Calculated properties

[r2SCAN meta-GGA] amorphous gallium-zinc oxide (1:1 Ga:Zn), O atom (neighbours Ga at 1.84 Å (which has 3 O), Ga at 1.87 Å (4 O), Zn at 1.94 Å (3 O); 2.91 Å from the defect) at an O vacancy (charge +1; the missing O was bonded to 2 Ga and 2 Zn; nearest metals Ga at 1.9 Å, Zn at 1.9 Å, Zn at 2.5 Å, Zn at 3.0 Å and Ga at 3.1 Å) (remark: not checked against measurements; a learned potential made the glass; this form is never the stable one in HSE06): ¹⁷O isotropic hfcc = -93.0 MHz, ¹⁷O hyperfine coupling Axx (smallest-magnitude principal value) = -85.0 MHz, intermediate-magnitude ¹⁷O A-tensor principal component = -85.0 MHz, ¹⁷O HFC tensor principal value of greatest magnitude = -110 MHz
[LAK on r2SCAN geometries] amorphous indium gallium zinc oxide with an atomic ratio of In:Ga:Zn = 5:1:3, O atom (neighbours In at 2.15 Å (which has 5 O), In at 2.18 Å (5 O), Zn at 2.21 Å (5 O), In at 2.32 Å (5 O), In at 2.58 Å (6 O); 2.78 Å from the defect) at an O vacancy (charge +1; the missing O was bonded to 2 In and 2 Zn; nearest metals Zn at 1.7 Å, In at 2.1 Å, In at 2.2 Å, Zn at 2.9 Å and Zn at 3.4 Å) (remark: not checked against measurements; a learned potential made the glass; the structure isn't a minimum in HSE06; it may ionize in a larger cell; this form is never the stable one in HSE06): ¹⁷O isotropic hfcc = -47.7 MHz, ¹⁷O hyperfine coupling Axx (smallest-magnitude principal value) = -38.2 MHz, intermediate-magnitude ¹⁷O A-tensor principal component = -38.5 MHz, ¹⁷O HFC tensor principal value of greatest magnitude = -66.5 MHz
[LAK on r2SCAN geometries] amorphous gallium-zinc oxide (1:2 Ga:Zn), O atom (neighbours Zn at 1.90 Å (which has 3 O), Zn at 1.97 Å (4 O), Zn at 2.01 Å (4 O), Zn at 2.04 Å (3 O); 2.48 Å from the defect) at an O vacancy (charge +1; the missing O was bonded to 4 Zn; nearest metals Zn at 1.7 Å, Zn at 1.7 Å, Zn at 2.2 Å, Zn at 3.2 Å and Zn at 3.3 Å) (remark: not checked against measurements; a learned potential made the glass; the structure isn't a minimum in HSE06; this form is never the stable one in HSE06): ¹⁷O isotropic hfcc = -38.7 MHz, ¹⁷O hyperfine coupling Axx (smallest-magnitude principal value) = -28.8 MHz, intermediate-magnitude ¹⁷O A-tensor principal component = -29.1 MHz, ¹⁷O HFC tensor principal value of greatest magnitude = -58.1 MHz
[LAK on r2SCAN geometries] amorphous indium gallium zinc oxide with an atomic ratio of In:Ga:Zn = 1:1:2, O atom (neighbours Zn at 1.82 Å (which has 3 O), Zn at 1.91 Å (4 O), In at 2.06 Å (5 O); 3.4 Å from the defect) at an O vacancy (charge +1; the missing O was bonded to 1 In and 3 Zn; nearest metals Zn at 1.9 Å, In at 1.9 Å, Zn at 2.3 Å, Zn at 2.5 Å and Zn at 3.5 Å) (remark: not checked against measurements; a learned potential made the glass; this form is never the stable one in HSE06): ¹⁷O isotropic hfcc = -41.2 MHz, ¹⁷O hyperfine coupling Axx (smallest-magnitude principal value) = -26.3 MHz, intermediate-magnitude ¹⁷O A-tensor principal component = -26.6 MHz, ¹⁷O HFC tensor principal value of greatest magnitude = -70.7 MHz
[HSE06 on r2SCAN geometries] amorphous In-Ga-Zn oxide (In:Ga:Zn = 4:1:1), O atom (neighbours Ga at 1.85 Å (which has 4 O), Zn at 1.97 Å (4 O), Zn at 2.05 Å (4 O), Zn at 2.24 Å (4 O); H at 1.86 Å; 1.87 Å from the defect) at interstitial H (charge 0; as H on metal; nearest metals Zn at 1.8 Å, Zn at 2.3 Å, Zn at 2.3 Å, Ga at 2.3 Å and Ga at 2.5 Å) (remark: a learned potential made the glass; the structure isn't a minimum in HSE06; this form is never the stable one in HSE06): ¹⁷O isotropic hfcc = -71.0 MHz, ¹⁷O hyperfine coupling Axx (smallest-magnitude principal value) = -38.0 MHz, intermediate-magnitude ¹⁷O A-tensor principal component = -38.0 MHz, ¹⁷O HFC tensor principal value of greatest magnitude = -136 MHz
[LAK on r2SCAN geometries] amorphous indium-gallium oxide (1:5 In:Ga), O atom (neighbours Ga at 1.80 Å (which has 3 O), Ga at 1.91 Å (5 O), In at 2.28 Å (6 O); 2.0 Å from the defect) at an O vacancy (charge +1; the missing O was bonded to 3 Ga; nearest metals Ga at 1.7 Å, Ga at 1.9 Å, Ga at 2.2 Å, Ga at 3.4 Å and Ga at 3.5 Å) (remark: not checked against measurements; a learned potential made the glass; this form is never the stable one in HSE06): ¹⁷O isotropic hfcc = -41.6 MHz, ¹⁷O hyperfine coupling Axx (smallest-magnitude principal value) = -28.1 MHz, intermediate-magnitude ¹⁷O A-tensor principal component = -28.6 MHz, ¹⁷O HFC tensor principal value of greatest magnitude = -68.2 MHz
[HSE06 on r2SCAN geometries] amorphous indium-gallium oxide (2:1 In:Ga), O atom (neighbours In at 2.08 Å (which has 5 O), In at 2.16 Å (5 O), In at 2.17 Å (7 O), In at 2.38 Å (7 O); 2.75 Å from the defect) at an O vacancy (charge +1; the missing O was bonded to 4 In; nearest metals In at 1.9 Å, In at 2.1 Å, In at 2.3 Å, In at 2.5 Å and Ga at 3.4 Å) (remark: not checked against measurements; a learned potential made the glass; it may ionize in a larger cell; this form is never the stable one in HSE06): ¹⁷O isotropic hfcc = -38.5 MHz, ¹⁷O hyperfine coupling Axx (smallest-magnitude principal value) = -31.6 MHz, intermediate-magnitude ¹⁷O A-tensor principal component = -31.8 MHz, ¹⁷O HFC tensor principal value of greatest magnitude = -52.2 MHz
[HSE06 on r2SCAN geometries] underdense amorphous InGaZnO4 of density 5.53 g/cm³, O atom (neighbours Zn at 1.98 Å (which has 4 O), Zn at 2.04 Å (3 O), In at 2.13 Å (4 O), In at 2.28 Å (5 O); 3.39 Å from the defect) at an O vacancy (charge +1; the missing O was bonded to 1 Ga and 2 Zn; nearest metals Ga at 1.6 Å, Zn at 1.9 Å, Ga at 3.0 Å, Zn at 3.2 Å and Ga at 3.7 Å) (remark: not checked against measurements; a learned potential made the glass; this form is never the stable one in HSE06): ¹⁷O isotropic hfcc = -51.2 MHz, ¹⁷O hyperfine coupling Axx (smallest-magnitude principal value) = -41.4 MHz, intermediate-magnitude ¹⁷O A-tensor principal component = -41.7 MHz, ¹⁷O HFC tensor principal value of greatest magnitude = -70.5 MHz
[HSE06 on r2SCAN geometries] amorphous indium gallium zinc oxide with an atomic ratio of In:Ga:Zn = 2:1:2, O atom (neighbours Ga at 1.84 Å (which has 3 O), In at 2.12 Å (4 O), In at 2.24 Å (6 O); 3.06 Å from the defect) at an O vacancy (charge +1; the missing O was bonded to 2 In, 1 Ga and 1 Zn; nearest metals Ga at 1.8 Å, Zn at 1.9 Å, In at 2.7 Å, In at 2.8 Å and Zn at 3.3 Å) (remark: not checked against measurements; a learned potential made the glass; this form is never the stable one in HSE06): ¹⁷O isotropic hfcc = -40.1 MHz, ¹⁷O hyperfine coupling Axx (smallest-magnitude principal value) = -29.3 MHz, intermediate-magnitude ¹⁷O A-tensor principal component = -29.4 MHz, ¹⁷O HFC tensor principal value of greatest magnitude = -61.6 MHz
[r2SCAN meta-GGA] amorphous indium-gallium oxide (1:1 In:Ga), O atom (neighbours Ga at 1.87 Å (which has 3 O), In at 2.26 Å (6 O), In at 2.27 Å (6 O), In at 2.39 Å (6 O); 2.6 Å from the defect) at an O vacancy (charge +1; the missing O was bonded to 1 In and 2 Ga; nearest metals Ga at 1.9 Å, Ga at 2.0 Å, In at 2.5 Å, In at 2.9 Å and Ga at 3.2 Å) (remark: not checked against measurements; a learned potential made the glass; it may ionize in a larger cell; this form is never the stable one in HSE06): ¹⁷O isotropic hfcc = -83.0 MHz, ¹⁷O hyperfine coupling Axx (smallest-magnitude principal value) = -72.0 MHz, intermediate-magnitude ¹⁷O A-tensor principal component = -72.0 MHz, ¹⁷O HFC tensor principal value of greatest magnitude = -104 MHz
[HSE06 on r2SCAN geometries] amorphous indium-zinc oxide (5:1 In:Zn), O atom (neighbours Zn at 1.98 Å (which has 4 O), In at 2.08 Å (5 O), In at 2.16 Å (5 O), In at 2.31 Å (6 O); 2.43 Å from the defect) at interstitial H (charge 0; as H on metal; nearest metals Zn at 1.7 Å, In at 2.1 Å, In at 3.0 Å, In at 3.1 Å and In at 3.2 Å) (remark: a learned potential made the glass; the structure isn't a minimum in HSE06; this form is never the stable one in HSE06): ¹⁷O isotropic hfcc = -27.6 MHz, ¹⁷O hyperfine coupling Axx (smallest-magnitude principal value) = -13.5 MHz, intermediate-magnitude ¹⁷O A-tensor principal component = -13.6 MHz, ¹⁷O HFC tensor principal value of greatest magnitude = -55.6 MHz
[HSE06 on r2SCAN geometries] amorphous Ga-Zn oxide (Ga:Zn = 1:5), O atom (neighbours Ga at 1.85 Å (which has 3 O), Zn at 2.01 Å (4 O), Zn at 2.06 Å (4 O), Zn at 2.08 Å (4 O); 2.84 Å from the defect) at an O vacancy (charge +1; the missing O was bonded to 2 Ga and 1 Zn; nearest metals Ga at 1.6 Å, Ga at 1.9 Å, Zn at 2.2 Å, Zn at 3.0 Å and Zn at 3.4 Å) (remark: not checked against measurements; a learned potential made the glass; the structure isn't a minimum in HSE06; this form is never the stable one in HSE06): ¹⁷O isotropic hfcc = -29.2 MHz, ¹⁷O hyperfine coupling Axx (smallest-magnitude principal value) = -19.4 MHz, intermediate-magnitude ¹⁷O A-tensor principal component = -19.7 MHz, ¹⁷O HFC tensor principal value of greatest magnitude = -48.5 MHz
[HSE06 on r2SCAN geometries] amorphous In-Zn oxide (In:Zn = 1:5), O atom (neighbours Zn at 1.90 Å (which has 3 O), Zn at 1.94 Å (4 O), Zn at 2.00 Å (4 O), In at 2.26 Å (5 O); 2.7 Å from the defect) at an O vacancy holding two H (charge +1; as two H on metals; the missing O was bonded to 4 Zn; nearest metals Zn at 1.8 Å, Zn at 1.9 Å, Zn at 2.3 Å, Zn at 2.4 Å and Zn at 3.1 Å) (remark: a learned potential made the glass; the structure isn't a minimum in HSE06; this form is never the stable one in HSE06): ¹⁷O isotropic hfcc = -8.4 MHz, ¹⁷O hyperfine coupling Axx (smallest-magnitude principal value) = 5.3 MHz, intermediate-magnitude ¹⁷O A-tensor principal component = 5.4 MHz, ¹⁷O HFC tensor principal value of greatest magnitude = -35.9 MHz
[HSE06 on r2SCAN geometries] amorphous indium gallium zinc oxide with an atomic ratio of In:Ga:Zn = 3:2:1, O atom (neighbours Ga at 1.92 Å (which has 3 O), In at 2.16 Å (5 O), Zn at 2.19 Å (5 O), In at 2.32 Å (6 O); 3.04 Å from the defect) at an O vacancy holding one H (charge 0; as H on metal; the missing O was bonded to 2 In, 1 Ga and 1 Zn; nearest metals Ga at 1.9 Å, In at 2.4 Å, Zn at 2.5 Å, In at 2.6 Å and In at 3.6 Å) (remark: not checked against measurements; a learned potential made the glass; it may ionize in a larger cell; this form is never the stable one in HSE06): ¹⁷O isotropic hfcc = -37.5 MHz, ¹⁷O hyperfine coupling Axx (smallest-magnitude principal value) = -30.1 MHz, intermediate-magnitude ¹⁷O A-tensor principal component = -30.6 MHz, ¹⁷O HFC tensor principal value of greatest magnitude = -51.8 MHz
[r2SCAN meta-GGA] amorphous indium gallium zinc oxide with an atomic ratio of In:Ga:Zn = 2:1:3, O atom (neighbours Zn at 1.93 Å (which has 4 O), Ga at 1.96 Å (6 O), In at 2.16 Å (4 O), Ga at 2.24 Å (5 O); 4.01 Å from the defect) at an O vacancy holding one H (charge 0; as H on metal; the missing O was bonded to 2 In, 1 Ga and 1 Zn; nearest metals Zn at 2.1 Å, In at 2.2 Å, In at 2.2 Å, Ga at 2.2 Å and Zn at 3.4 Å) (remark: not checked against measurements; a learned potential made the glass; this form is never the stable one in HSE06): ¹⁷O isotropic hfcc = -26.3 MHz, ¹⁷O hyperfine coupling Axx (smallest-magnitude principal value) = -10.1 MHz, intermediate-magnitude ¹⁷O A-tensor principal component = -10.2 MHz, ¹⁷O HFC tensor principal value of greatest magnitude = -58.5 MHz
[r2SCAN meta-GGA] amorphous indium-zinc oxide (1:3 In:Zn), O atom (neighbours Zn at 1.97 Å (which has 4 O), Zn at 2.03 Å (4 O), Zn at 2.15 Å (4 O), In at 2.19 Å (4 O); 3.52 Å from the defect) at an O vacancy (charge +1; the missing O was bonded to 2 In and 1 Zn; nearest metals Zn at 1.8 Å, In at 2.2 Å, In at 2.3 Å, Zn at 3.2 Å and Zn at 3.3 Å) (remark: not checked against measurements; a learned potential made the glass; it may ionize in a larger cell; this form is never the stable one in HSE06): ¹⁷O isotropic hfcc = -41.4 MHz, ¹⁷O hyperfine coupling Axx (smallest-magnitude principal value) = -30.8 MHz, intermediate-magnitude ¹⁷O A-tensor principal component = -31.2 MHz, ¹⁷O HFC tensor principal value of greatest magnitude = -62.1 MHz
[LAK on r2SCAN geometries] amorphous In-Ga-Zn oxide (In:Ga:Zn = 1:4:1), O atom (neighbours Ga at 1.88 Å (which has 5 O), Ga at 1.89 Å (5 O), Ga at 2.02 Å (5 O); H at 2.18 Å; 2.18 Å from the defect) at interstitial H (charge 0; as H on metal; nearest metals Zn at 2.0 Å, Ga at 2.1 Å, Ga at 2.6 Å, Ga at 2.9 Å and Ga at 3.2 Å) (remark: a learned potential made the glass; this form is never the stable one in HSE06): ¹⁷O isotropic hfcc = -55.0 MHz, ¹⁷O hyperfine coupling Axx (smallest-magnitude principal value) = -31.0 MHz, intermediate-magnitude ¹⁷O A-tensor principal component = -32.0 MHz, ¹⁷O HFC tensor principal value of greatest magnitude = -101 MHz
[LAK on r2SCAN geometries] amorphous indium gallium zinc oxide with an atomic ratio of In:Ga:Zn = 1:2:1, O atom (neighbours Ga at 1.82 Å (which has 3 O), Ga at 1.91 Å (5 O), Zn at 1.94 Å (4 O); 3.12 Å from the defect) at an O vacancy (charge +1; the missing O was bonded to 1 In, 1 Ga and 1 Zn; nearest metals Ga at 1.9 Å, Zn at 2.3 Å, In at 2.5 Å, Ga at 3.2 Å and Zn at 3.2 Å) (remark: not checked against measurements; a learned potential made the glass; this form is never the stable one in HSE06): ¹⁷O isotropic hfcc = -67.3 MHz, ¹⁷O hyperfine coupling Axx (smallest-magnitude principal value) = -59.2 MHz, intermediate-magnitude ¹⁷O A-tensor principal component = -59.3 MHz, ¹⁷O HFC tensor principal value of greatest magnitude = -83.3 MHz
[r2SCAN meta-GGA] amorphous In-Ga oxide (In:Ga = 1:2), O atom (neighbours Ga at 1.84 Å (which has 4 O), Ga at 1.93 Å (4 O), Ga at 1.95 Å (4 O); 2.48 Å from the defect) at an O vacancy (charge +1; the missing O was bonded to 1 In and 2 Ga; nearest metals In at 1.9 Å, Ga at 1.9 Å, Ga at 2.3 Å, Ga at 3.1 Å and Ga at 3.7 Å) (remark: not checked against measurements; a learned potential made the glass; this form is never the stable one in HSE06): ¹⁷O isotropic hfcc = -81.0 MHz, ¹⁷O hyperfine coupling Axx (smallest-magnitude principal value) = -72.0 MHz, intermediate-magnitude ¹⁷O A-tensor principal component = -73.0 MHz, ¹⁷O HFC tensor principal value of greatest magnitude = -98.0 MHz
[HSE06 on r2SCAN geometries] amorphous gallium-zinc oxide (2:1 Ga:Zn), O atom (neighbours Ga at 1.86 Å (which has 4 O), Ga at 1.89 Å (4 O), Ga at 2.20 Å (4 O); 1.62 Å from the defect) at an O vacancy (charge +1; the missing O was bonded to 3 Ga; nearest metals Ga at 1.6 Å, Ga at 1.9 Å, Ga at 2.1 Å, Zn at 3.2 Å and Ga at 3.2 Å) (remark: not checked against measurements; a learned potential made the glass; this form is never the stable one in HSE06): ¹⁷O isotropic hfcc = -115 MHz, ¹⁷O hyperfine coupling Axx (smallest-magnitude principal value) = -99.0 MHz, intermediate-magnitude ¹⁷O A-tensor principal component = -99.0 MHz, ¹⁷O HFC tensor principal value of greatest magnitude = -147 MHz
[r2SCAN meta-GGA] amorphous In-Ga-Zn oxide (In:Ga:Zn = 1:3:6), O atom (neighbours Zn at 1.90 Å (which has 3 O), Zn at 1.93 Å (3 O), Zn at 1.99 Å (4 O), Zn at 2.08 Å (4 O); H at 2.29 Å; 1.85 Å from the defect) at an O vacancy holding one H (charge 0; as H on metal; the missing O was bonded to 1 Ga and 3 Zn; nearest metals Zn at 1.6 Å, Zn at 1.7 Å, Zn at 1.8 Å, Zn at 3.5 Å and Zn at 3.5 Å) (remark: not checked against measurements; a learned potential made the glass; this form is never the stable one in HSE06): ¹⁷O isotropic hfcc = -43.9 MHz, ¹⁷O hyperfine coupling Axx (smallest-magnitude principal value) = -23.5 MHz, intermediate-magnitude ¹⁷O A-tensor principal component = -23.7 MHz, ¹⁷O HFC tensor principal value of greatest magnitude = -84.6 MHz
[r2SCAN meta-GGA] amorphous indium gallium zinc oxide with an atomic ratio of In:Ga:Zn = 1:3:2, O atom (neighbours Ga at 1.82 Å (which has 3 O), Ga at 1.93 Å (4 O), Zn at 2.11 Å (4 O); 1.92 Å from the defect) at an O vacancy (charge +1; the missing O was bonded to 3 Ga; nearest metals Ga at 1.7 Å, Ga at 1.8 Å, Ga at 1.9 Å, Zn at 3.5 Å and Zn at 3.5 Å) (remark: not checked against measurements; a learned potential made the glass; this form is never the stable one in HSE06): ¹⁷O isotropic hfcc = -58.6 MHz, ¹⁷O hyperfine coupling Axx (smallest-magnitude principal value) = -41.9 MHz, intermediate-magnitude ¹⁷O A-tensor principal component = -42.8 MHz, ¹⁷O HFC tensor principal value of greatest magnitude = -91.0 MHz
[LAK on r2SCAN geometries] amorphous indium gallium zinc oxide with an atomic ratio of In:Ga:Zn = 3:1:1, O atom (neighbours Zn at 1.95 Å (which has 4 O), In at 2.04 Å (4 O), In at 2.11 Å (6 O); 3.3 Å from the defect) at an O vacancy (charge +1; the missing O was bonded to 2 In and 1 Ga; nearest metals Ga at 1.8 Å, In at 2.0 Å, In at 2.9 Å, In at 3.3 Å and Zn at 3.3 Å) (remark: not checked against measurements; a learned potential made the glass; this form is never the stable one in HSE06): ¹⁷O isotropic hfcc = -36.7 MHz, ¹⁷O hyperfine coupling Axx (smallest-magnitude principal value) = -28.5 MHz, intermediate-magnitude ¹⁷O A-tensor principal component = -28.9 MHz, ¹⁷O HFC tensor principal value of greatest magnitude = -52.8 MHz
[HSE06 on r2SCAN geometries] Ga2O3 with an amorphous structure, O atom (neighbours Ga at 1.85 Å (which has 4 O), Ga at 1.87 Å (4 O), Ga at 1.98 Å (3 O); 2.47 Å from the defect) at an O vacancy (charge +1; the missing O was bonded to 3 Ga; nearest metals Ga at 1.6 Å, Ga at 2.8 Å, Ga at 2.9 Å, Ga at 3.2 Å and Ga at 3.3 Å) (remark: not checked against measurements; a learned potential made the glass; this form is never the stable one in HSE06): ¹⁷O isotropic hfcc = -141 MHz, ¹⁷O hyperfine coupling Axx (smallest-magnitude principal value) = -129 MHz, intermediate-magnitude ¹⁷O A-tensor principal component = -129 MHz, ¹⁷O HFC tensor principal value of greatest magnitude = -166 MHz
[r2SCAN meta-GGA] amorphous indium gallium zinc oxide with an atomic ratio of In:Ga:Zn = 3:1:2, O atom (neighbours Zn at 1.96 Å (which has 5 O), In at 2.19 Å (5 O), In at 2.22 Å (6 O), In at 2.41 Å (5 O); 2.69 Å from the defect) at interstitial H (charge 0; as H on metal; nearest metals In at 2.4 Å, Zn at 2.7 Å, Zn at 2.8 Å, Zn at 3.0 Å and In at 3.1 Å) (remark: a learned potential made the glass; the structure isn't a minimum in HSE06; this form is never the stable one in HSE06): ¹⁷O isotropic hfcc = -7.4 MHz, ¹⁷O hyperfine coupling Axx (smallest-magnitude principal value) = 2.1 MHz, intermediate-magnitude ¹⁷O A-tensor principal component = 2.5 MHz, ¹⁷O HFC tensor principal value of greatest magnitude = -26.8 MHz
[r2SCAN meta-GGA] amorphous indium gallium zinc oxide with an atomic ratio of In:Ga:Zn = 1:1:4, O atom (neighbours Zn at 1.91 Å (which has 3 O), Zn at 1.97 Å (4 O), Zn at 2.01 Å (4 O), Zn at 2.03 Å (3 O); 2.7 Å from the defect) at an O vacancy (charge +1; the missing O was bonded to 4 Zn; nearest metals Zn at 1.9 Å, Zn at 2.1 Å, Zn at 2.3 Å, Zn at 3.1 Å and In at 3.5 Å) (remark: not checked against measurements; a learned potential made the glass; this form is never the stable one in HSE06): ¹⁷O isotropic hfcc = -92.0 MHz, ¹⁷O hyperfine coupling Axx (smallest-magnitude principal value) = -75.0 MHz, intermediate-magnitude ¹⁷O A-tensor principal component = -75.0 MHz, ¹⁷O HFC tensor principal value of greatest magnitude = -125 MHz
[HSE06 on r2SCAN geometries] amorphous In-Zn oxide (In:Zn = 1:2), O atom (neighbours Zn at 1.96 Å (which has 4 O), In at 2.13 Å (5 O), Zn at 2.18 Å (5 O), In at 2.20 Å (5 O); 2.79 Å from the defect) at an O vacancy (charge +1; the missing O was bonded to 3 In and 2 Zn; nearest metals Zn at 1.8 Å, In at 2.2 Å, In at 2.4 Å, Zn at 2.5 Å and In at 2.7 Å) (remark: not checked against measurements; a learned potential made the glass; it may ionize in a larger cell; this form is never the stable one in HSE06): ¹⁷O isotropic hfcc = -50.7 MHz, ¹⁷O hyperfine coupling Axx (smallest-magnitude principal value) = -43.3 MHz, intermediate-magnitude ¹⁷O A-tensor principal component = -43.9 MHz, ¹⁷O HFC tensor principal value of greatest magnitude = -65.0 MHz
[LAK on r2SCAN geometries] amorphous Ga-Zn oxide (Ga:Zn = 5:1), O atom (neighbours Ga at 1.88 Å (which has 4 O), Ga at 1.92 Å (3 O), Ga at 1.92 Å (5 O); 2.74 Å from the defect) at an O vacancy (charge +1; the missing O was bonded to 2 Ga and 1 Zn; nearest metals Ga at 1.6 Å, Zn at 2.0 Å, Ga at 2.5 Å, Ga at 2.8 Å and Ga at 3.2 Å) (remark: not checked against measurements; a learned potential made the glass; this form is never the stable one in HSE06): ¹⁷O isotropic hfcc = -77.7 MHz, ¹⁷O hyperfine coupling Axx (smallest-magnitude principal value) = -67.3 MHz, intermediate-magnitude ¹⁷O A-tensor principal component = -67.5 MHz, ¹⁷O HFC tensor principal value of greatest magnitude = -98.3 MHz
[LAK on r2SCAN geometries] amorphous indium-zinc oxide (2:1 In:Zn), O atom (neighbours In at 2.10 Å (which has 6 O), In at 2.18 Å (6 O), In at 2.23 Å (6 O); 2.8 Å from the defect) at an O vacancy (charge +1; the missing O was bonded to 3 In; nearest metals In at 2.0 Å, In at 2.1 Å, In at 2.9 Å, In at 3.2 Å and In at 3.7 Å) (remark: not checked against measurements; a learned potential made the glass; it may ionize in a larger cell; this form is never the stable one in HSE06): ¹⁷O isotropic hfcc = -67.3 MHz, ¹⁷O hyperfine coupling Axx (smallest-magnitude principal value) = -60.4 MHz, intermediate-magnitude ¹⁷O A-tensor principal component = -60.7 MHz, ¹⁷O HFC tensor principal value of greatest magnitude = -80.6 MHz